GdBrCl (R3m) was studied in r²SCAN+rVV10 fit to orders, Monte Carlo, where its magnetic ordering temperature from energy mapping equals 345 K.